Computed values

hydroxylated m-HfO2(-111) with 2.3 terminal and 2.3 bridging OH groups per nm², band of the Al-O stretch of OH bonded to Al and Hf (mixed with the rock of CH2 bonded to Al and C; one mode per cell) at the reacting site after the step O-H* + AlEt3 → O-AlEt2* + C2H6, 1.3 nm² cell by rev-vdW-DF2 (remark: such values missed their lab check in r2SCAN+rVV10; the product may have lower forms) -> vibrational frequency in the harmonic approximation 598 cm-1
a-InGaZnO (In:Ga:Zn = 1:4:1), O atom (neighbours Ga at 1.83 Å (which has 4 O), Ga at 1.87 Å (5 O), Ga at 1.97 Å (6 O)), defect-free, quenched sample 2, 1 eV broadening, energy scale calibrated to ZnO's measured peak by r²SCAN with half a core hole (remark: not checked against measurements; a learned potential made the glass) -> σ_peak (O K-edge absorption, 1st of 3 peaks) 1.09 Mb, O K-edge XAS peak cross-section (peak 2 of 3) 0.99 Mb, photoabsorption cross-section σ at the 3rd of 3 O K-edge peaks 0.47 Mb
TaS3 in #12, r2SCAN structure, axes b < c < a by r²SCAN + SOC + Boltzmann transport with a constant relaxation time (remark: the same calculation in r2SCAN missed its lab check on Hall coefficients for a constant mean free path; without dispersion, so weakly bound layers or chains may lie too far apart; the mean Hall coefficient's sign depends on the scattering that is assumed; may not be converged; so anisotropic that a polycrystal's value can lie far from the mean; numerically unsure, as it hardly conducts in one direction) -> direction-averaged initial slope dρ_H/dB of the ordinary Hall resistivity at 295 K (negative if electron-like) -0.450 ×10⁻¹⁰ m³/C
one substitutional Ni at a first-layer Si site on Mo/Si-terminated MoSi2(110) in its tetragonal form by rev-vdW-DF2 -> z(Ni) − z(top atoms of clean surface) 0.12 Å, off-centre displacement of the nickel atom 0.14 Å, shortest d(Ni–Si) 2.57 Å, shortest d(Ni–Mo) 2.59 Å, Ni Bader charge -0.18 e, greatest distance moved by a host atom 0.06 Å
the aqueous cleavage of the Si-O bond of Si(OSiH3)F2-OSiH3 (a cluster model of SiO2) by H3PO4, 6 further explicit waters, etchant at 1 mol/L, associative path by ωB97M-V/SMD//B3LYP-D4 (remark: this method missed its lab check) -> reactant complex (RC) electronic energy relative to infinitely separated reactants -42.8 kJ mol⁻¹, electronic energy of the first transition state (Si–O bond formation with 2 hydrogen transfers) with respect to the isolated reactants -28.9 kJ mol⁻¹, electronic energy of adduct IM1 with respect to the separated reactants -53.6 kJ mol⁻¹, ΔE(TS2, 3 H transfers) relative to separated reactants -6.9 kJ mol⁻¹, electronic energy of the second intermediate (adduct) relative to the isolated reactants -14.1 kJ mol⁻¹, relative electronic energy of TS3 (Si-O scission, separated reactants set to zero) -16.2 kJ mol⁻¹
CH3CH2OH adsorbed on Mo(110) precovered with 5.3 I per nm², 1.12 nm² cell by r²SCAN+rVV10//rev-vdW-DF2 (remark: the same calculation in rev-vdW-DF2 missed its lab check on clean surfaces; the layer rearranges into a higher form than its reference, and a lower one may exist) -> chemisorption or physisorption energy (negative if bound) -0.97 eV, ΔΔE_ads vs. clean surface (positive = weaker binding) 0.10 eV
rock-salt TaC, beryllium replacing tantalum by GGA-PBEsol (remark: not checked against measurements) -> lowest principal elastic dipole moment (positive sign: defect expands the lattice) -7.6 eV, P2, elastic dipole tensor eigenvalue with P1 ≤ P2 ≤ P3 (positive for expansion) -7.6 eV, highest principal component of the elastic dipole tensor, P_max (positive for expansion of the host) -4.6 eV
rhombohedral YOF in R-3m, Li on Y's site by DD-RSH-CAM (remark: this charge state isn't settled) -> distance between Li and its nearest neighbor F in the +4 charge state 1.93 Å, displacement of Li from the lattice site in charge state +4 1.19 Å, distance between Li and its nearest neighbor F in the +3 charge state 1.93 Å, displacement of Li from the lattice site in charge state +3 1.18 Å, distance between Li and its nearest neighbor F in the +2 charge state 2.01 Å, displacement of Li from the lattice site in charge state +2 0.96 Å